Computed values

1. cubic Li₈SeS₃ (space group Pm-3m), point defect Li_Se (q = 0), 48-atom host supercell, chemical potentials taken from the elemental phases: SevenNet-0 (machine-learned potential) formation energy 4.63 eV
2. hexagonal VSeS (space group P-6m2), point defect Vac_S (q = 0) (site 1 of 2), 36-atom host supercell, chemical potentials taken from the elemental phases: PBE+D3(BJ) formation energy 2.10 eV